[r2SCAN] rhombohedral Li4CaAs2 (space group #166): ⟨V_Bader⟩(Li) = 3.8 Å^3, ⟨V_Bader⟩(Ca) = 14.8 Å^3, ⟨V_Bader⟩(As) = 47.8 Å^3
[r2SCAN] monoclinic Y6AsP3Se2 (space group #12): ⟨V_Bader⟩(Y) = 15.4 Å^3, ⟨V_Bader⟩(As) = 33.2 Å^3, ⟨V_Bader⟩(P) = 30.9 Å^3, ⟨V_Bader⟩(Se) = 31.9 Å^3
[r2SCAN] tetragonal La2PtCu4Ga3 (space group #115): ⟨V_Bader⟩(La) = 21.6 Å^3, ⟨V_Bader⟩(Pt) = 23.0 Å^3, ⟨V_Bader⟩(Cu) = 15.9 Å^3, ⟨V_Bader⟩(Ga) = 17.7 Å^3
[r2SCAN] orthorhombic Cu5AuZnGa2 (space group #36): ⟨V_Bader⟩(Cu) = 12.4 Å^3, ⟨V_Bader⟩(Au) = 20.2 Å^3, ⟨V_Bader⟩(Zn) = 13.6 Å^3, ⟨V_Bader⟩(Ga) = 13.5 Å^3
[r2SCAN+rVV10] C15H14CuIN6O2 (space group P-1): ⟨V_Bader⟩(Cu) = 14.4 Å^3, ⟨V_Bader⟩(C) = 10.0 Å^3, ⟨V_Bader⟩(O) = 13.4 Å^3, ⟨V_Bader⟩(N) = 11.6 Å^3, ⟨V_Bader⟩(H) = 6.6 Å^3, ⟨V_Bader⟩(I) = 49.5 Å^3
[r2SCAN+rVV10] monoclinic YBiS3 (space group #11): ⟨V_Bader⟩(Y) = 14.7 Å^3, ⟨V_Bader⟩(Bi) = 22.6 Å^3, ⟨V_Bader⟩(S) = 30.5 Å^3
[r2SCAN] hexagonal BaH6F8 (space group #190): ⟨V_Bader⟩(Ba) = 23.1 Å^3, ⟨V_Bader⟩(H) = 0.9 Å^3, ⟨V_Bader⟩(F) = 16.3 Å^3
[r2SCAN] tetragonal YbRh2Ge2 (space group #139): ⟨V_Bader⟩(Yb) = 16.0 Å^3, ⟨V_Bader⟩(Rh) = 18.7 Å^3, ⟨V_Bader⟩(Ge) = 17.0 Å^3
[r2SCAN] monoclinic La3NiAu (space group #12): ⟨V_Bader⟩(La) = 28.1 Å^3, ⟨V_Bader⟩(Ni) = 21.6 Å^3, ⟨V_Bader⟩(Au) = 34.6 Å^3
[r2SCAN+rVV10] Bi2Te3-type In2Te3: ⟨V_Bader⟩(In) = 20.5 Å^3, ⟨V_Bader⟩(Te) = 37.9 Å^3
[r2SCAN] orthorhombic ZnTeO4 (space group #30): ⟨V_Bader⟩(Zn) = 8.8 Å^3, ⟨V_Bader⟩(Te) = 8.7 Å^3, ⟨V_Bader⟩(O) = 12.2 Å^3
[r2SCAN+rVV10] monoclinic C13H16S5 (space group #4): ⟨V_Bader⟩(C) = 8.7 Å^3, ⟨V_Bader⟩(H) = 6.8 Å^3, ⟨V_Bader⟩(S) = 26.4 Å^3
[r2SCAN] orthorhombic YAu6Zn6 (space group #71): ⟨V_Bader⟩(Y) = 14.6 Å^3, ⟨V_Bader⟩(Au) = 21.7 Å^3, ⟨V_Bader⟩(Zn) = 12.0 Å^3
[r2SCAN] SrCeNi2Ge4 (space group Amm2): ⟨V_Bader⟩(Sr) = 17.7 Å^3, ⟨V_Bader⟩(Ce) = 21.0 Å^3, ⟨V_Bader⟩(Ni) = 14.9 Å^3, ⟨V_Bader⟩(Ge) = 21.2 Å^3
[r2SCAN] monoclinic RhIr2Zn (space group #12): ⟨V_Bader⟩(Rh) = 14.1 Å^3, ⟨V_Bader⟩(Ir) = 15.7 Å^3, ⟨V_Bader⟩(Zn) = 10.1 Å^3
[r2SCAN] YScAl (space group P-62m): ⟨V_Bader⟩(Y) = 19.6 Å^3, ⟨V_Bader⟩(Sc) = 16.0 Å^3, ⟨V_Bader⟩(Al) = 39.3 Å^3